Computed values

isolated neutral Cu–Mo diatomic system, lowest-energy state found, with respect to the isolated atoms by scalar-relativistic PBE0 (remark: not checked against measurements) → pair interaction energy at an interatomic distance of 0.7 Å 558.4 eV, pair interaction energy at an interatomic distance of 0.8 Å 319.7 eV, pair interaction energy at an interatomic distance of 0.9 Å 191.9 eV, pair interaction energy at an interatomic distance of 1 Å 118.6 eV, pair interaction energy at an interatomic distance of 1.1 Å 74.30 eV, pair interaction energy at an interatomic distance of 1.2 Å 46.89 eV
wet-etch step in which HF in water breaks the Al-F bond of AlF$_{2}$(H$_{2}$O)$_{3}$-F, 3 additional explicit H₂O, etchant at 1 mol L⁻¹, path starting with binding of the new group at the metal center by PBE0-D3(BJ)/SMD//B3LYP-D4 (remark: this method missed its lab check; ωB97M-V's barriers on metals are below measured ones) → ΔG‡ at 25 °C (maximum rise in G from the reactants or any prior minimum) 36.8 kJ mol⁻¹, log10 of the per-bond transition state theory rate in s⁻¹ at 25 °C in 1 M etchant 6.4
SiH$_{2}$OC(CF$_{3}$)(CHC(CF$_{3}$)(O))* → hfac* + SiH$_{2}$* on Rh(211), hfac: hexafluoroacetylacetonate by rev-vdW-DF2 (remark: not checked against measurements) → surface reaction energy ΔE, each adsorbate in its own cell -0.34 eV
a-InGaZnO (In:Ga:Zn = 4:2:3), O atom (bonded to 2 In, 1 Ga and 1 Zn; 2.92 Å from the defect) at an O vacancy holding one H (charge +1; as H on metal; the missing O was bonded to 1 In, 1 Ga and 1 Zn; nearest metals Ga at 1.9 Å, Zn at 2.3 Å, In at 2.6 Å, Zn at 3.0 Å and In at 3.5 Å) by DFT-r2SCAN (remark: not checked against measurements; a learned potential made the glass; without the cell's charged background, about 0.2 eV higher per unit of positive charge; with the core hole its sign may differ) → initial-state contribution to the O 1s binding energy shift from the average over O atoms in the defect-free film 0.13 eV, initial-state contribution to the O 1s binding energy shift, referenced to the same atom with no defect present -0.06 eV
the gas-phase reaction WF2Cl4 → WF2Cl3 + Cl by a collision-limit estimate on PBE0-D3(BJ) (remark: not checked against measurements) → log₁₀ of the upper-bound high-pressure-limit rate coefficient in s⁻¹ at 200 °C -8.5, log₁₀ of the upper-bound high-pressure-limit rate coefficient in s⁻¹ at 300 °C -3.9, log₁₀ of the upper-bound high-pressure-limit rate coefficient in s⁻¹ at 400 °C -0.7
wurtzite AlN with B on 16.7% of the cation sites, (0001) film at -2% biaxial strain, one quasi-random Al40B8N48 cell by DFT (LDA) (remark: the same calculation in r2SCAN+rVV10 missed its lab check) → ε$_{xx}$^∞ (x ⊥ c) 4.55, ε$_{∞}$ parallel to c 4.83
clean Mo(110), reaction Mo(NtBu)2(NMe2)2 → Mo(NtBu)2(NMe2)* + NMe2* (Mo(NtBu)2(NMe2)2 = bis(tert-butylimido)bis(dimethylamido)molybdenum) at a full inhibitor layer of butylphosphonic acid (bound by BuPO3H2 → PC4H10O3* + ½ H2; 5.9 per nm²), less one molecule per cell,, 1.54 nm² surface unit cell, gas-phase pressure of 10 Pa by transition-state theory on optB88-vdW//r2SCAN+rVV10 (remark: not checked against measurements; a surface atom is drawn up, over an unknown barrier; from a constrained structure, not a true saddle; its electronic state is in doubt; the inhibitors move aside, over an unknown barrier; the reference layer relaxed to a lower form; the top may be a constrained point on the way into the layer; with estimated vibrations) → log k (base 10, k in s⁻¹) for the surface reaction from the adsorbed state at 250 °C -70.6
C [Fd-3m], Ge on C's site next to O on C's site, charge -2, atom: O with 1 C at 1.26 Å and 1 Ge at 1.70 Å, part of the defect by PBEsol ΔSCF on r2SCAN geometries (remark: such values missed their lab check) → O 1s XPS chemical shift vs. interstitial O (q = 0) -4.04 eV
gaseous MoCl4(NCMe)2⁻, quartet, anion of: bis(acetonitrile)tetrachloromolybdenum by ωB97X-D3(BJ) → centre-to-ligand Mo–Cl distance 2.423 Å, centre-to-ligand Mo–N distance 2.130 Å, smallest Cl–Mo–Cl valence angle 90 degrees, maximum Cl–Mo–Cl valence angle 180 degrees, θ_Cl-Mo-N 90 degrees, angle between two Mo–N bonds 180 degrees
gas-phase dissociation GaCl2(StBu) → GaCl2 + StBu by B2GP-PLYP-D3(BJ)//ωB97X-D3(BJ) (remark: not checked against measurements) → 0 K bond dissociation energy 3.39 eV
bare Pt(111), surface Pt atom (bonded to 9 Pt, and to Mo of the adsorbate; 0.1 Å above the adsorbate-free surface's top heavy atom; one of 2 alike) beside the adsorbed product of the step MoO2Cl2 → MoOCl2* + O*, coverage 0.94 per nm² by r2SCAN ΔSCF on r2SCAN+rVV10 geometries (remark: its lab check passed, but had no case like this; the program warned about the relaxation's electronic state; the product may have lower forms) → Pt 4f7/2 XPS peak position on a Fermi-referenced binding-energy scale calibrated with one measured line 71.33 eV, Pt 4f7/2 binding energy shift relative to the substrate peak 0.27 eV, Pt 4f7/2 CLS in the initial-state approximation, relative to the substrate peak -0.01 eV, final-state (screening) contribution to the Pt 4f7/2 binding energy shift from the substrate line 0.28 eV
gaseous BMe2(PH3), name: dimethyl(phosphine)boron by ωB97X-D3(BJ) → centre-to-ligand B–C distance 1.589 Å, boron–phosphorus distance 1.856 Å, angle between two B–C bonds 123 degrees, θ_C-B-P 118 degrees
isolated neutral Sr–Re diatomic system, lowest-energy state found, with respect to the isolated atoms by scalar-relativistic CCSD(T) (remark: not checked against measurements) → pair interaction energy at an interatomic distance of 0.6 Å 1742.9 eV, pair interaction energy at an interatomic distance of 0.7 Å 994.9 eV, pair interaction energy at an interatomic distance of 0.8 Å 598.8 eV, pair interaction energy at an interatomic distance of 0.9 Å 368.2 eV, pair interaction energy at an interatomic distance of 1 Å 229.5 eV
heavily doped Si (Fd-3m) with Ga substituting for 1.56% of the host atoms (7.7×10²⁰ cm⁻³), neutral dopants arranged periodically, fixed undoped r2SCAN cell, without spin-orbit interaction by DFT-r2SCAN (remark: not checked against measurements) → depth of the Fermi level below the VBM (pristine host, same hole density, compensating jellium) 0.257 eV
MgO [Fm$\bar{3}$m, #225], As-on-O substitution (As$_{\mathrm{O}}$), uncharged, spin moment 1 μ$_{B}$ per defect, 1e20 defects per cm³ by PBEsol (partly with r2SCAN force constants) + T-matrix and Boltzmann transport (remark: the same calculation in r2SCAN missed its lab check; leaves out scattering by the defect's spin or reorientation; sensitive to a small gap between the defect's levels) → lattice contribution to thermal conductivity at room temperature including boundary scattering with L$_{b}$ = 20 nm 14.1 W m-1 K-1, lattice contribution to thermal conductivity at room temperature including boundary scattering with L$_{b}$ = 100 nm 20.0 W m-1 K-1, lattice contribution to thermal conductivity at room temperature including boundary scattering with L$_{b}$ = 1000 nm 25.7 W m-1 K-1
wurtzite AlN [P63mc], Ge on Al's site, charge +1 by DFT-r2SCAN → N Bader charge averaged over 4 atoms located 1.9 Å from the center of the defect -2.14 e, Bader effective charge of an individual N atom at a distance of 3.1 Å from the defect center -2.41 e, Al Bader charge averaged over 11 atoms located 3.1 Å from the center of the defect 2.41 e
amorphous SiO$_{2}$ with 4.1 Si-CH$_{3}$ groups/nm², O atom (in C2H4O2; bonded to H and C; donating an H bond to O) of reacted acetic acid (turned into C3H7O2 (with CH3 from the slab, on Si)), surface concentration Γ = 0.69 nm⁻² by r2SCAN on r2SCAN+rVV10 geometries (remark: one small patch, and a learned potential made the glass; other products may be lower) → Bader effective charge of oxygen in the ground state -1.22 e, Bader charge of O with the core hole (hole charge included) -0.77 e, extra electrons in the adsorbate's Bader volumes with the core hole relative to the ground state (overestimate of charge transfer) 0.28
MFM capacitor at 0 V (ferroelectric: Pca21 Hf$_{0.5}$Zr$_{0.5}$O$_{2}$ (001), both electrodes: Si-terminated MoSi$_{2}$ (001)), 8 cation planes thick, ordered alloy, tetragonal MoSi2 strained to fit the film, abrupt single-domain model, polarization counted from cubic fluorite, polarized from bottom to top, with one O vacancy in the outermost layer at the bottom interface, one per 53 Å², neutral cell by RPBE on r2SCAN+rVV10 geometries (remark: not checked against measurements) → vacancy creation energy referred to O$_{2}$ at 0 K, with no correction 3.39 eV
intermediate species in the vapor-phase ligand exchange of B(CH$_{3}$)$_{3}$ with AlH$_{3}$ producing BH(CH$_{3}$)$_{2}$ and AlH$_{2}$(CH$_{3}$), singlet state, after bond formation but before bond cleavage by PW6B95-D3(BJ)//ωB97X-D3(BJ) (remark: not checked against measurements) → 298 K enthalpy referenced to the isolated reactants -77.8 kJ mol⁻¹
surface reaction CH$_{3}$C(CH)CH_ads → CH$_{3}$CCH_ads + CH_ads at the Al/Rh-terminated (110) surface of RhAl by r2SCAN+rVV10//rev-vdW-DF2 (remark: not checked against measurements) → surface reaction energy ΔE, each adsorbate in its own cell 0.03 eV
a-InGaZnO (In:Ga:Zn = 1:1:4), O atom (bonded to 1 Ga and 3 Zn; 3.43 Å from the defect) at an O vacancy (charge 0; the missing O was bonded to 1 In, 1 Ga and 2 Zn; nearest metals Ga at 1.6 Å, Zn at 1.7 Å, In at 2.4 Å, Zn at 2.6 Å and Zn at 3.3 Å) by HSE06 on r2SCAN geometries (remark: such values missed their lab check; a learned potential made the glass) → electric quadrupole coupling constant C_Q of the O-17 nucleus 2.58 MHz
C$_{96}$H$_{54}$ model of a-C:H at 36 at% H, one triplet O2 molecule, at the diffusion bottleneck of one model cell, within a ring of 21 carbon atoms, centred 1.44 Å from the nearest atom of the undistorted glass, with a closest contact of 1.94 Å between O and H by PBE0-D3(BJ) on r2SCAN+rVV10 geometries (remark: not checked against measurements; the glass is a bond-switching model; the search can miss sites where the gas takes an electron or reacts; another electronic state may be lower) → bottleneck energy of the easiest diffusion path through the glass, relative to the most stable site 1.35 eV
HF adsorbed on bare tetragonal SrTiO3(001), SrO-ended, coverage 0.83 per nm², reacted: split into F (on Sr) and H (on O), 1 F-H bond opened by RPBE-D3//r2SCAN+rVV10 (remark: not checked against measurements; the real surface's reconstruction is left out) → energy of reactive adsorption from the gas phase, negative for exothermic adsorption -2.20 eV
cleavage of the Ge–Si bond by aqueous OH⁻ in the GeH$_{2}$(OH)-SiH$_{3}$ cluster model of SiGe, 3 additional explicit H₂O, etchant at 1 mol L⁻¹, associative reaction path by DLPNO-CCSD(T)/CBS//B3LYP-D4 plus ωB97M-V/SMD solvation (remark: this method missed its lab check) → relative Gibbs energy of the post-reaction complex (25 °C, separated reactants as zero) -3.8 kJ mol⁻¹